Calculated properties

Within rev-vdW-DF2, the band of the bend of OH bonded to Si (mixed with the Si-O stretch of OH bonded to Si; motion of the slab's own bonds; 2 modes per cell) at the reacting site before the step O-H* + HfCl4 → O-HfCl3* + HCl on α-cristobalite SiO2(101) with a single-silanol density of 4.9 nm⁻² (cell area 1.6 nm²) (remark: not checked against measurements) is found to have an infrared band strength per cell for out-of-plane polarisation of 22 km/mol.

Within rev-vdW-DF2, the EtCpH-forming step cyclo[C(CH2CH3)CH2CH2CHCH]* → EtCpH* + H* on Rh (100) (EtCpH: 1-ethylcyclopentadiene) (remark: not checked against measurements) is found to have a reaction energy at infinite separation of the adsorbed species of -0.47 eV.

Within r2SCAN + T-matrix and Boltzmann transport, cerium substituting for aluminum (Ce_Al) in AlN (charge state q = 0, spin S = 1/2, defect density 1×10²⁰ cm⁻³) (remark: this method missed its lab check; leaves out scattering by the defect's spin or reorientation) is found to have a lattice thermal conductivity perpendicular to the c axis at 300 K of 109 W m-1 K-1 and a c-axis lattice thermal conductivity κ_L at 300 K of 111 W m-1 K-1.

Within harmonic transition-state theory on optB88-vdW//rev-vdW-DF2, dissociation of adsorbed cyclo[CH2CH2CHCHCH2CHCHCH] into adsorbed cyclo[CH2CH2CHCHCHCHCHCH] and adsorbed H on the Al/Cu-terminated η2-CuAl(001) slab (axis convention b < c < a) (remark: the same calculation in rev-vdW-DF2 missed its lab check on barriers) is found to have a log10(k_f/s⁻¹) at 200 °C of 4.5, a log10(k_f/s⁻¹) at 300 °C of 6.1, a log10(k_f/s⁻¹) at 400 °C of 7.3 and a base-10 logarithm of the per-site reverse rate constant in s⁻¹ at 300 °C and unit coverages of 3.5.

Within r2SCAN on HSE06 geometries, Hf on Y's site in cubic Y2O3 in Ia-3 (charge 0, spin 1/2, on the Y site with 6 O at a mean 2.28 Å, about C1 symmetry, nucleus: Hf with 6 O at 2.06 to 2.14 Å, part of the defect, 3.5 Å from the atom with the most spin) (remark: hardly checked against measurements for such a metal; the isotropic part lacks core polarization) is found to have an isotropic hyperfine coupling constant of ¹⁷⁷Hf of 18.5 MHz and an axial part (A∥ − A_iso)/2 of the ¹⁷⁷Hf hyperfine tensor of 0.22 MHz.

A pair made of a nitrogen vacancy and manganese substituting for gallium (V_N–Mn_Ga) in GaN (charge state +2, total spin 3/2, point group approx. Cs) was studied in hybrid DFT (HSE06) (remark: may be spin-contaminated), where its summed spin population Σρ(Ga) equals -0.40 electrons, its summed spin population Σρ(Mn) equals 3.71 electrons and its summed spin population Σρ(N) equals -0.31 electrons.

a slab model of the orthorhombic Pca21 ZrO2 (010) surface (free-standing, 6 cation layers) (bulk spontaneous polarization along [001], 1×2 surface supercell, clean faces) was studied in r2SCAN+rVV10 (remark: not checked against measurements; it may have no barrier to the lower form; only metastable), where its specific surface energy (mean of both faces) equals 2.08 J m⁻², its ΔE_tot w.r.t. the bulk P21/c phase equals 613.6 meV per cation, its excess energy over the most stable geometry identified for the same slab equals 75 meV per cation and its size of the vacuum-level shift from one face to the other equals 0.71 eV.

Within DFT (r2SCAN), Li-Ga co-doped wurtzite ZnO with 16.7% Li and 16.7% Ga on the cation sites (fully relaxed, single Zn32Li8Ga8O48 SQS) (remark: not checked against measurements) is found to have a κ_⊥ (static, perpendicular to c, fixed strain) of 8.89 and a c-axis static dielectric constant, strain-clamped of 9.59.

Within r2SCAN molecular dynamics, one impact of a neutral 25 eV Ar atom on bare monoclinic HfO2(-111) (incident along the normal, aimed at a point 0.1 Å from the highest Hf atom, on a line that passes 1.69 Å from O at the top and 0.10 Å from Hf 0.9 Å below the top, slab at 0 K) (remark: the total energy wasn't well conserved; one trajectory, not a mean) is found to have a final E_k(remaining atoms) at t = 543 fs of 3.87 eV, a final potential energy gain after 543 fs of 4.33 eV and a total energy absorbed by the damping that represents the bulk at the final time of 543 fs of 6.34 eV.

Within DLPNO-CCSD(T)/CBS//B3LYP-D4 plus ωB97M-V/SMD solvation, Si–O bond cleavage in Si(OH)2F-OSi(OH)3 (a cluster model of SiO2) by HF2⁻ in aqueous solution (no added explicit waters, c(etchant) = 1 mol dm⁻³, via an associative pathway) (remark: this method missed its lab check; with so few waters the barrier may be far off) is found to have a Gibbs energy of activation at 25 °C taken as the largest increase from the reactants or any preceding minimum of 39.4 kJ mol⁻¹ and a log₁₀(k_TST/s⁻¹) per bond (25 °C, [etchant] = 1 M) of 5.9.

Within RPBE ΔSCF on r2SCAN+rVV10 geometries, a C atom (bonded to 3 H and C; one of 6 alike) of intact adsorbed SiH2(NHtBu)2 on adsorbate-free cubic-phase TaN(100) with structural distortion (surface coverage 0.65 nm⁻²) (remark: not checked against measurements; the thin slab distorts; the surface is metastable, as it has a lower form; the slab is probably too thin, so it may be 0.4 eV off; the hole is probably overscreened in this small cell) is found to have a core-level C 1s binding-energy shift (relative to C bonded to 3 H and C in gaseous SiH2(NHtBu)2, after adding the adsorbate-free surface's work function) of -0.75 eV.

Within binary-encounter-Bethe (BEB) theory on Hartree-Fock orbitals with an ωB97M-V threshold, gaseous AsMe2(OSiMe3) (name: dimethyl(trimethylsiloxy)arsine) (remark: this method missed its lab check) is found to have a total electron-impact ionization cross section at the peak of 22.4 Å².

Within r2SCAN-D4/SMD//B3LYP-D4, the aqueous reaction in which the HO2⁻ anion oxidizes the silicon–germanium bond of the SiGe model cluster SiH2F-GeH3 (microsolvated by 3 additional H2O, c(etchant) = 1 mol/L, oxidation in multiple steps) (remark: this method missed its lab check; the change with temperature is unreliable; ωB97M-V's barriers for Ge and SiGe are far above those from measured etch rates) is found to have a log₁₀(k_TST/s⁻¹) per bond (80 °C, [etchant] = 1 M) of 9.5.

the reaction tmm* → CH2CCH2* + CH2* on Al-terminated NiAl(100) (tmm: trimethylenemethane) was studied in rev-vdW-DF2, where its TS bond distance of the cleaving C–C bond equals 2.13 angstrom, its magnitude of the imaginary frequency at the transition state in the rigid-slab approximation equals 335 1/cm, its Q_ads^TS (Bader, net) equals -2.62 e and its zero-point vibrational energy correction to the forward reaction barrier equals -0.14 eV.

Within rev-vdW-DF2, the reaction HfCp2Cl2* → Hf(cyclo[CCHCHCHCH])CpCl2* + H* on Hf/N-terminated HfN(100) (remark: this method missed its lab check; the barrier may be too low, as DFT didn't follow the whole path) is found to have an activation energy from the adsorbed reactant of 0.33 eV and an apparent activation barrier, referenced to the gas-phase reactant of -1.43 eV.

Within r2SCAN+rVV10, a C atom (bonded to O and Co; one of 2 alike) of intact adsorbed dicobalt hexacarbonyl tert-butylacetylene on clean Cu(111) surface (surface coverage 0.67 nm⁻²) (remark: partly dissociated, with a bond stretched by over 18%) is found to have a r(C-O) of 1.14 angstrom, a r(C-Co) of 1.75 angstrom and a vertical position with respect to the top non-H surface atom prior to adsorption of 3.5 angstrom.

oxygen vacancy in amorphous Ga–Sn–O (Ga:Sn = 1:1) (averaged over sites, Fermi level at E_C, chemical potential from ½O2) was studied in DD-PBE0 (remark: a learned potential made the glass; not checked against measurements; some of its traps are shallow in r2SCAN, and may ionise in a larger cell; at some sites another trap is over 1 eV lower), where its defect formation energy, q = 0 equals 3.24 eV.

gaseous SbCl2(NEtMe) (name: dichloro(ethylmethylamido)antimony) was studied in G0W0@ωB97X-D3(BJ)//ωB97X-D3(BJ) (remark: not checked against measurements), where its E_B of occupied level 8 (numbered from the HOMO, degenerate levels grouped) equals 13.3 eV, its E_B of occupied level 9 (numbered from the HOMO, degenerate levels grouped) equals 13.5 eV, its E_B of occupied level 10 (numbered from the HOMO, degenerate levels grouped) equals 14.2 eV, its E_B of occupied level 11 (numbered from the HOMO, degenerate levels grouped) equals 14.5 eV, its E_B of occupied level 12 (numbered from the HOMO, degenerate levels grouped) equals 15.2 eV and its E_B of occupied level 13 (numbered from the HOMO, degenerate levels grouped) equals 16.1 eV.

Within DFT (r2SCAN), Co on Ti's site in cubic SrTiO3 in Pm-3m is found to have an on-site magnetic moment of Co in the +3 charge state, integrated over the PAW sphere of 1.38 μ_B.

substitutionally Zr-doped MgZnO2 (Pmc21), Zr_Mg on 3.12% of the Mg sites, 6.6×10²⁰ cm⁻³ (ordered alloy, neutral dopants in a periodic supercell, undoped r2SCAN lattice parameters, without SOC) was studied in LAK on r2SCAN geometries (remark: not checked against measurements), where its Fermi level position above the CBM (pristine host, same electron density, compensating jellium) equals 1.087 eV.

A Ga atom (bonded to 4 O at 1.86 to 1.92 Å) in amorphous In-Ga oxide (In:Ga = 1:5) (defect-free, quenched sample 8) was studied in HSE06 on r2SCAN geometries (remark: such values missed their lab check; a learned potential made the glass), where its gallium-71 quadrupolar coupling C_Q equals -12.0 MHz.

Within HSE06 on r2SCAN geometries, an O atom (bonded to 1 In, 1 Ga and 1 Zn; 3.65 Å from the defect) at an O vacancy holding one H (charge -1; as H on metal; the missing O was bonded to 2 Ga and 1 Zn; nearest metals Ga at 1.4 Å, Zn at 1.9 Å, Ga at 2.3 Å, Ga at 3.0 Å and Zn at 3.4 Å) in amorphous InGaZnO4 (remark: such values missed their lab check; a learned potential made the glass; it may ionize in a larger cell; metals trap two of the electrons, and in HSE06 such forms are almost never as stable as charge +1) is found to have a nuclear quadrupole coupling constant C_Q of ¹⁷O of 5.25 MHz.

Platinum substituting for molybdenum (Pt_Mo) in Mo2C in Pbcn, No. 60 (rich limits from the elemental reference phases or the onset of spontaneous vacancy formation, neglecting secondary compound phases) was studied in optB86b-vdW on r2SCAN geometries (remark: not checked against measurements), where its heat of solution of bulk platinum at the Mo-rich limit equals 1.59 eV and its heat of solution of bulk platinum at the C-rich limit equals 1.31 eV.

Within DFT (LDA), Sr-Sn co-doped wurtzite GaN with 12.5% Sr and 12.5% Sn on the cation sites (no applied stress, one quasirandom Ga36Sr6Sn6N48 supercell, single-domain homogeneous reversal by way of the h-BN-type structure) (remark: not checked against measurements) is found to have a polarisation switching barrier of 370.0 meV per formula unit, an energy of the switched state relative to the initial state, with the dopant sites unchanged of -6.2 meV per formula unit and a P_s along c (ΔP/2) of 122.9 μC cm⁻².

The etch step (*Si)2CH2 + H(g) → (*Si)CH3 + *Si• (H• breaking the C-Si back bond, from the C side; once the site has reacted with 1 H2) on 4H-SiC(000-1) with a monolayer of H (one on each outermost C atom) (0.98 nm² surface cell) was studied in r2SCAN+rVV10 (remark: on the hexagonally stacked one of this polytype's two terraces), where its equilibrium length of the product's new C-H bond equals 1.10 angstrom.

Within hybrid DFT (HSE06), Li-Ta co-doped wurtzite GaN with 16.7% Li and 16.7% Ta on the cation sites (fully relaxed, single Ga32Li8Ta8N48 SQS) (remark: this method missed its lab check) is found to have a calculated energy gap (counting any defect levels) of 1.48 eV.

Within LAK on r2SCAN geometries, a Zn atom (bonded to 4 O; 3.42 Å from the defect) at an O vacancy (charge +2; the missing O was bonded to 4 Zn; nearest metals Zn at 2.1 Å, Zn at 2.6 Å, Zn at 2.7 Å, Zn at 2.8 Å and Zn at 3.4 Å) in Ga-Zn-O in the amorphous phase (Ga:Zn at. ratio 1:5) (remark: such values missed their lab check; a learned potential made the glass; the sign means little, as η is near 1) is found to have a nuclear quadrupole coupling constant C_Q of ⁶⁷Zn of 19.6 MHz.

A pair made of zinc substituting for aluminum and fluorine substituting for oxygen (Zn_Al–F_O) in corundum (Al2O3) (defect charge -1, electron spin 1/2, point symmetry ~C1) was studied in PBEsol on HSE06 geometries (remark: this charge is never the stable one), where its summed spin population Σρ(Al) equals 0.27 electrons, its summed spin population Σρ(F) equals 0.14 electrons, its summed spin population Σρ(O) equals 0.39 electrons and its summed spin population Σρ(Zn) equals 0.20 electrons.

the reaction Si3H8* → SiH3SiHSiH3* + H* on Si-terminated TaSi2(10-12) precovered with 7.9 Br per nm² (1.53 nm² cell) was studied in rev-vdW-DF2 (remark: this method missed its lab check on clean surfaces' barriers; the surface itself rearranges; an adsorbed state may be short-lived; the layer has a lower arrangement that the search missed; the layer rearranges into a higher form than its reference, and a lower one may exist; may include a further rebuilding of the surface; only an estimate, as no saddle converged), where its reverse reaction barrier with respect to separately adsorbed products equals 1.26 eV.

Within harmonic transition-state theory on rev-vdW-DF2, *MoO2F2 → *MoOF2 + *O on Mo(110) predosed with oxygen to 10.7 atoms nm⁻² (surface cell area 1.12 nm²) (remark: this method missed its lab check on clean surfaces' barriers; the layer rearranges into a higher form than its reference, and a lower one may exist; the layer has a lower arrangement that the search missed; the barrier may be far too high, as the path may not begin at the reactant's lowest pose) is found to have a log10(k_f/s⁻¹) at 200 °C of 2.7, a log10(k_f/s⁻¹) at 300 °C of 4.4 and a log10(k_f/s⁻¹) at 400 °C of 5.7.

A pair made of hydrogen in an interstitial position and titanium substituting for gallium (H_i–Ti_Ga) in monoclinic Ga2O3 (Ga site type: 6 × O at mean 2.00 Å, spin polarization 0 μB at q = +2 and 1 μB at q = +1, metastable minimum used for q = +1) was studied in DD-r2SCAN (remark: the pair isn't bound at some charges; the host also self-traps holes; such barriers missed their lab check, and real ones can be far lower), where its height of the crossing point above the initial-state minimum in the configuration coordinate diagram, hole capture at q = +1 equals 1.64 eV and its non-radiative hole-capture barrier by Marcus theory, starting from charge state +1 equals 1.38 eV.

Within hybrid DFT (HSE06), polar orthorhombic ZrO2 (space group Pca2_1) with 6.25% of the cations replaced by Sr and 6.25% by W (stress-free, one Zr28Sr2W2O64 SQS, monodomain, 1 = long axis, 3 = polarization direction with fluorite as the nonpolar reference) (remark: not checked against measurements) is found to have an e33 of -1.87 C/m², an e31 of -3.01 C/m², an e32 of -2.19 C/m², an e15 of -0.45 C/m² and an e24 of 0.64 C/m².